According to rev-vdW-DF2, inward boron diffusion at Al3Ti(110) (Al-terminated) (θ_B = 1.4 atoms/nm², lowest surface minimum → lowest subsurface minimum ≤ 2.15 Å deep) (remark: not checked against measurements; the highest saddle may be that of a move along the surface) has a ZPE-corrected barrier minus uncorrected barrier of -0.02 eV.